Computed values

crystal; space group; case; method; remark; result
oxygen vacancy in amorphous gallium–zinc oxide (Ga:Zn atomic ratio 2:1); -; -; DFT-r2SCAN; "a learned potential made the glass; not checked against measurements; the RPA puts such levels lower in energy"; sample-to-sample standard deviation of the +2/0 charge-state transition level, between the ground-state sites of each charge 0.20 eV
Cl on O's site in amorphous InGaZnO4; -; at an O site originally bonded to Ga at 1.82 Å, In at 2.10 Å, In at 2.11 Å; HISS; "a learned potential made the glass; not checked against measurements; one site in one model"; "reaction energy ΔE for V_O (charge 0) + ½Cl₂ → filled site (charge +1) with EF at the conduction band minimum (negative if favourable) -2.38 eV; reaction energy ΔE for V_O (charge +2) + ½Cl₂ → filled site (charge +1) with EF at the conduction band minimum (negative if favourable) -3.40 eV"
Ga,F-codoped polar orthorhombic ZrO₂ (Pca2₁) with Ga on 12.5% of cation sites and F on 6.25% of anion sites; -; stress-free, one quasi-random Zr28Ga4O60F4 cell, single domain, axis 1 the long one and 3 along the polarization as counted from fluorite; DFT (LDA); "not checked against measurements; uncertain, as one strain is very soft; functionals disagree widely"; piezoelectric coefficient d33 -1.8 pm/V
bare Ru(0001) slab; -; "reaction C5H7O2* + NH3 → Hacac + NH2* at a full inhibitor layer of acetylacetone (enol) (bound by Hacac → C5H7O2* + ½ H2; 2.5 per nm²), 1.57 nm² cell"; r2SCAN+rVV10; -; "lower limit on the imaginary-mode wavenumber at the TS 880 cm-1; zero-point energy correction to the transition-state energy relative to the separated reactants -0.03 eV"
the reaction Ru(tmm)(CO)3(g) + SiH4(g) → RuSi(s) + 2 C2H4(g) + 3 CO(g) + H2(g); -; tmm: trimethylenemethane; ωB97M(2) with measured sublimation enthalpies and rev-vdW-DF2's formation energy of the solid; the same calculation in ωB97M-V missed its lab check; ΔH_298K for the reaction 0.74 eV
α-cristobalite SiO2(101) with 4.9 single silanols per nm²; -; "band of the O-H stretch of hydrogen-bonded OH bonded to Si (the lower in wavenumber of 2 such; one mode per cell) at the reacting site after the step O-H* + SiPh(OMe)3 → O-SiPh(OMe)2* + MeOH, 1.6 nm² cell"; r2SCAN+rVV10; "such values missed their lab check in r2SCAN+rVV10; the product may have lower forms; rough for a hydrogen-bonded group"; band position with Morse anharmonic correction 3101 cm-1
disordered RuO2 layer on Ru(0001), with 3.8 OH per nm² (a model of ruthenium's native oxide); -; reaction OH* + BuSH → SBu* + H2O (BuSH = butanethiol), 1.57 nm² cell, gas at 10 Pa; transition-state theory on r2SCAN+rVV10; "this method missed its lab check on sticking probabilities; one patch of a glass that a learned potential made; other bonds change too"; "log10 of net reaction events per site per second at 150 °C, disregarding competing reactions 2.3; log10 of net reaction events per site per second at 250 °C, disregarding competing reactions 4.0; log10 of net reaction events per site per second at 350 °C, disregarding competing reactions 4.1; log10 of net reaction events per site per second at 450 °C, disregarding competing reactions 3.6"
beta-Ga2O3; C2/m; As on O's site, charge -1, on the O site with 3 Ga at 1.84 to 1.94 Å; DFT-r2SCAN; such values missed their lab check, which had only other elements; "Ga 2p binding energy shift relative to defect-free bulk in the initial-state approximation (single atom 2.2 Å from the defect centre) -0.25 eV; initial-state chemical shift of the Ga 2p binding energy with respect to the defect-free host, averaged over 2 atoms located 2.3 Å from the center of the defect -0.34 eV; initial-state chemical shift of the Ga 2p binding energy with respect to the defect-free host, averaged over 2 atoms located 2.7 Å from the center of the defect -0.44 eV; Ga 2p binding energy shift relative to defect-free bulk in the initial-state approximation (single atom 3.2 Å from the defect centre) -0.23 eV"
HCN_ads → CH_ads + N_ads on silicon-terminated NiSi₂(111); -; -; optB88-vdW//rev-vdW-DF2; not checked against measurements; reaction energy at infinite separation of the adsorbed species 0.76 eV
reaction cyclo[CH(Si)CHCHCHCH]* → (Cp)* + Si* on Si-terminated tetragonal MoSi2(112); -; -; harmonic transition-state theory on optB88-vdW//rev-vdW-DF2; the same calculation in rev-vdW-DF2 missed its lab check on barriers; "log10 k_fwd (s⁻¹) at 200 °C 10.1; log10 k_fwd (s⁻¹) at 300 °C 10.9; log10 k_fwd (s⁻¹) at 400 °C 11.4"
c-AsB; -; carbon substituting for boron, neutral, 1 unpaired electron; HSE06 (partly with r2SCAN force constants) + T-matrix and Boltzmann transport; "the same calculation in r2SCAN missed its lab check; leaves out scattering by the defect's spin or reorientation; rough, as its electronic state depends on the k-points; the force constants are rough"; "defect concentration for a 10% reduction in lattice thermal conductivity at 300 K 1.1e+18 per cm³; defect concentration for a 50% reduction in lattice thermal conductivity at 300 K 1.2e+19 per cm³"
adsorbed NH₂ on Ni/Si-terminated NiSi(111); -; -; r2SCAN+rVV10//rev-vdW-DF2; the same calculation in rev-vdW-DF2 missed its lab check; formation energy ΔEf with respect to gaseous NH₃ and H₂ -1.20 eV